TiGe (P4/mmm, no. 123); OFR2; near-Fermi-level density of states (DOS, window half-width ≈ 0.2 eV) 0.541 states/eV per atom; mean Fermi velocity ⟨vF⟩ 3.924 10⁵ m/s
Ta2MoAsP2 (Amm2); r²SCAN+SOC; near-Fermi-level density of states (DOS, window half-width ≈ 0.2 eV) 0.445 states/eV per atom